DFT results

- a-In–Ga–Zn–O with cation ratio In:Ga:Zn = 1:1:2, In atom (neighbours O at 2.08, 2.10, 2.12 and 2.12 Å; H at 1.82 Å; nearest metal In at 3.08 Å; 1.82 Å from the defect) at interstitial H (charge -1; as H on metal; nearest metals In at 1.8 Å, In at 1.9 Å, Zn at 2.2 Å, Zn at 2.9 Å and Zn at 3.2 Å): r2SCAN (remark: such values missed their lab check, which had only other elements; a learned potential made the glass; usually not the lowest form at this charge; includes a lasting rearrangement of the glass; the sign means little, as η is near 1) ¹¹⁵In quadrupole coupling C_Q (eQV_zz/h) 126 MHz, asymmetry ηQ of the quadrupole coupling tensor 0.90
- a-InGaZnO4 model prepared by cooling at 270 K/ps, In atom (bonded to 5 O; 2.92 Å from the defect) at an O vacancy (charge +2; the missing O was bonded to 2 In and 1 Ga; nearest metals In at 2.6 Å, In at 2.6 Å, Zn at 2.8 Å, In at 2.9 Å and Ga at 3.1 Å): HSE06 on r2SCAN geometries (remark: such values missed their lab check, which had only other elements; a learned potential made the glass) ¹¹⁵In quadrupole coupling C_Q (eQV_zz/h) 487 MHz
- a-In–Ga–Zn–O with cation ratio In:Ga:Zn = 2:2:1, In atom (bonded to 5 O and 1 H; to 5 O without the defect; 2.00 Å from the defect) at interstitial H (charge -1; as H on metal; nearest metals In at 1.9 Å, In at 2.0 Å, Zn at 2.5 Å, Ga at 2.7 Å and Zn at 3.1 Å): LAK on r2SCAN geometries (remark: such values missed their lab check, which had only other elements; a learned potential made the glass; usually not the lowest form at this charge; includes a lasting rearrangement of the glass) ¹¹⁵In quadrupole coupling C_Q (eQV_zz/h) -195 MHz
- In2O3 (amorphous), In atom (bonded to 6 O; 3.88 Å from the defect) at an O vacancy holding one H (charge -1; as H on metal; the missing O was bonded to 3 In; nearest metals In at 1.4 Å, In at 1.9 Å, In at 2.3 Å, In at 3.1 Å and In at 3.8 Å): r2SCAN (remark: such values missed their lab check, which had only other elements; a learned potential made the glass; metals trap two of the electrons, and in HSE06 such forms are almost never as stable as charge +1; the sign means little, as η is near 1) ¹¹⁵In quadrupole coupling C_Q (eQV_zz/h) -153 MHz, asymmetry ηQ of the quadrupole coupling tensor 1
- amorphous In-Ga oxide (In:Ga = 1:1), In atom (bonded to 5 O and 1 H; to 6 O without the defect; 2.03 Å from the defect) at interstitial H (charge -1; as H on metal; nearest metals Ga at 1.7 Å, In at 2.0 Å, In at 2.7 Å, Ga at 3.0 Å and In at 3.6 Å): HSE06 on r2SCAN geometries (remark: such values missed their lab check, which had only other elements; a learned potential made the glass; usually not the lowest form at this charge) ¹¹⁵In quadrupole coupling C_Q (eQV_zz/h) -279 MHz
- a-In–Ga–Zn–O with cation ratio In:Ga:Zn = 2:1:1, In atom (bonded to 6 O; 3.32 Å from the defect) at interstitial H (charge -1; as a hydroxyl; nearest metals Ga at 2.5 Å, Ga at 2.6 Å, In at 2.8 Å, Ga at 3.1 Å and Ga at 3.1 Å): HSE06 on r2SCAN geometries (remark: such values missed their lab check, which had only other elements; a learned potential made the glass; it may ionize in a larger cell; metals trap two of the electrons, and in HSE06 such forms are almost never as stable as charge +1; includes a lasting rearrangement of the glass; the sign means little, as η is near 1) ¹¹⁵In quadrupole coupling C_Q (eQV_zz/h) 71 MHz